| crystal | space group | system | functional | remark | net spin moment of the cell [μB] | largest spin moment on one atom [μB] |
|---|---|---|---|---|---|---|
| Ca1 Cl6 Li2 Mg1 | R3, #146 | Sc<sub>Ca</sub>, sublattice concentration 1/4 | r2SCAN+rVV10 | - | 1 | 0.724 |
| Al1 N3 Sc1 Y1 | P3m1, #156 | V<sub>N</sub><sup>0</sup> (site 2 of 6), 48-atom simulation cell | r²SCAN | doubtful | 0.125 | 0.007 |
| S10 Sn4 Zr1 | - | P<sub>S</sub> (site 2 of 5) in a sheet, sublattice concentration 1/20 | optB86b-vdW | - | 1 | 0.298 |
| KMnCO3F | P-6c2 | Au substituting for Mn, 1 in 6 | vdW-DF-C09 | not the ground state | 24 | 4.578 |